First-principles data

Crystal, Space group, Functional, Remark, Theoretical VBM–CBM gap [eV]
beryllium molybdate (BeMoO4), I-4, r2SCAN, -, 4.48
SLAO (SrLaAlO4), Cmcm, DD-r2SCANH with spin-orbit coupling, -, 5.64
Ag2Cl6Hf, P-31m, HSE06, -, 4.03
RbLiZnO2, I-4m2, HSE06, -, 3.93
Ga2Ir2La, P4/nmm, LDA, -, 0.00
BeUO4, Cmcm, HSE06, -, 3.77
ClCu2I, P4/nmm, HSE06, -, 2.57
AgGaSTe, Cc, HSE06, -, 1.63
rhombohedral AlBiO3, R3c, r2SCAN+D4, -, 3.43
strontium thioaluminate (SrAl2S4), P21, r2SCAN, -, 4.48
KMo2O8Sm, I-4, HSE06, 4f levels left out, 4.83
H4KNa2Rh, I4/m, r2SCAN, -, 1.61
As2NiTh, P4/nmm, r2SCAN, -, 0.00
Cu2Re3Se6, C2/c, r2SCAN, -, 0.97
Y2PBr2, P-3m1, vdW-DF3-opt2, -, 0.00
Bi2KLiO6, P-31m, HSE06+D3, -, 3.25